1. orthorhombic niobium tin antimonide Nb6SnSb (space group Amm2, #38): r2SCAN elastic constant (C44) 90.4 GPa, elastic constant (C55) 16.0 GPa, elastic constant (C66) 47.5 GPa